crystal & theory & remark & static dielectric constant \\
\hline
ScHfLaOx glass (Sc:Hf:La = 38:33:29) & r²SCAN & a learned potential made the glass & 22.0 \\
HfZrLuAlOx glass (Hf:Zr:Lu:Al = 71:11:10:8) & r²SCAN & a learned potential made the glass & 17.5 \\
indium gallium tin oxide glass (In0.54Ga0.25Sn0.21O1.605) & r²SCAN & a learned potential made the glass & 14.7 \\
Ge–As–Se glass (15 at.% Ge, 34 at.% As and 51 at.% Se) & r²SCAN & a learned potential made the glass & 10.7 \\